DFT results

Calculations on the Cu_Ir + Ir_Cu antisite pair in Ir4Cu3CaO12 [Im-3] (charge: 0) with DFT (r2SCAN) yield a swap energy ΔE_swap for two nearby atoms of 0.89 eV.
With hybrid DFT (HSE06), we obtain for a random substitutional alloy of HgMgS (Hg content 49.1%) [F-43m] a calculated energy gap of 2.02 eV.